Calculated properties

DFT-PBEsol gives Ca2La4CoNi3 (Cm) ((001) in-plane biaxial strain of -2%) a volume of 24.7 Å³ per atom.

DFT-PBEsol gives CdGa2Se2 (R-3m) a volume of 26.0 Å³ per atom.

r2SCAN+rVV10 gives ottemannite Sn2S3 (Pnma) (-1.5% biaxial strain in the (001) plane) a longest distance from Sn to its first shell of neighbours of 3.410 Å and a strain normal to the (001) plane of 1.756 %.

rVV10 predicts that RuNiMgGa (F-43m) has a volume of 13.9 Å³ per atom.

DFT (r2SCAN) predicts that CaY2InS (P4/mmm) (remark: without LO-TO splitting) has a highest zone-center phonon frequency of 433 cm⁻¹.

PET-OMat-S+D3(BJ) (machine-learned potential) gives Al4PAsSb2 (R3m) a formation energy of -0.21 eV per atom.

hybrid DFT (HSE06) predicts that RhCu5 (Cmmm) (remark: without LO-TO splitting) has a highest zone-center phonon frequency of 240 cm⁻¹.

hybrid DFT (HSE06) gives In2AlPAs2 (P3m1) a theoretical smallest direct gap of 1.294 eV.

r2SCAN-L gives RbMgN3O6 (R3) a volume of 12.4 Å³ per atom.

SCAN0 predicts that ZrPbO4 (I-4m2) has a theoretical band gap of 3.60 eV.

DFT-PBEsol predicts that Sb5AlN3P3 (P3m1) (at the lattice parameters of In5AlN3P3) has a lowest optical phonon at the zone centre (negative if imaginary) of -49.35 cm⁻¹.

WC gives Zr6CuGa (Pm-3) a density of states within about 0.2 eV of the Fermi level of 0.907 states/eV per atom.

DFT (r2SCAN) predicts that PtCu2Al (P4/mmm) has a density of states within about 0.4 eV of the Fermi level of 0.344 states/eV per atom.

rSCAN predicts that CsRbSe (F-43m) has a theoretical smallest direct gap of 2.513 eV.

DFT-PBEsol gives Zr8Co2NiPt (P422) a bulk modulus of 136 GPa.

G0W0+BSE predicts that PbSi5C6 (P31m) has a refractive index at 589 nm with excitons of 2.939.

hybrid DFT (HSE06) gives CaMgAu2 (P4/mmm) a bulk modulus of 63 GPa.

DFT (r2SCAN) gives BaHgAsH (P4/nmm) (-1.5% biaxial strain in the (001) plane) a theoretical band gap of 0.00 eV.

DFT (LDA) gives BaPbMo2O6 (Fm-3m) a volume of 12.4 Å³ per atom.

LAK predicts that AlGa2NAs2 (Imm2) (remark: doubtful: the gap is so narrow that the bands may be inverted) has a hole mass (harmonic mean over directions) of 0.151 m_e.

hybrid DFT (HSE06) predicts that LiScPt (P21/m) has a volume of 17.0 Å³ per atom.

PET-OMAD-S (machine-learned potential) gives orthorhombic perovskite LaYO3 ((001) in-plane biaxial strain of +2.4%) a volume of 15.6 Å³ per atom.

GW (G0W0@HSE06) predicts that CuScCl4 (I-4) has a theoretical band gap of 5.17 eV.

DFT-PBEsol predicts that Mg2La2CuAgP4 (Cm) has a longitudinal speed of sound in a polycrystal of 5.310 km/s, a transverse speed of sound in a polycrystal of 3.014 km/s and an elastic Debye temperature of 363.5 K.

DFT (r2SCAN) predicts that La3LuS4F4 (Imm2) has a mean electronic relative permittivity of 5.267 and a long-wavelength refractive index (mean over directions) of 2.295.

revM06 gives Bi2SSeTe (P21/m) a theoretical band gap of 2.12 eV.

DFT-PBEsol predicts that CsHS (P21/m) (on the lattice of CsHSe) has a theoretical band gap of 2.94 eV.

DFT-PBEsol gives Ra2ScBiO6 (Fm-3m) (remark: without LO-TO splitting) a highest zone-center phonon frequency of 668 cm⁻¹.

vdW-DF-cx gives Ba3Zr2PbO9 (P-3m1) a theoretical smallest direct gap of 3.133 eV.

PBEsol+U predicts that BaSnV2O8 (P-3m1) (remark: doubtful) has a hole mass (harmonic mean over directions) of 2.039 m_e.

DFT (r2SCAN) gives CsK2AsO4 (I-42m) (P = 10 GPa) a lowest optical phonon at the zone centre (negative if imaginary) of 37.95 cm⁻¹, a mean electronic relative permittivity of 2.776, a long-wavelength refractive index (mean over directions) of 1.666 and a birefringence (extraordinary less ordinary index) of -0.007.

SCAN0 gives NaSbSe2 (R-3m) a theoretical smallest direct gap of 2.166 eV. Experimentally, NaSbSe2 (Fm-3m) has a band gap of 1.3 eV (298 K, approximate).